Calculated properties

Au2SiS3 in Cmc2_1, orthorhombic / r²SCAN / heat of formation: -0.4 eV/atom
Y4In3GaSe2 in Pm, monoclinic, uniaxial strain ∥ [010]: +1.6% / DFT-LDA / N(E) within ~0.2 eV of E_F: 0.240 states/eV per atom